Computed values

Task: estimate the DFT (PBEsol) result for a Mg monomer on Pd(111).
Answer: closest Pd separation at the diffusion saddle point (lowest-barrier hop) 2.46 Å, vertical distance above the clean surface's outermost atom at the saddle of the minimum-barrier hop 1.93 Å, Bader charge at the transition state of the lowest-barrier hop 1.26 e and adatom spin moment magnitude (Hirshfeld) at the lowest-barrier hopping saddle point 0.00 μB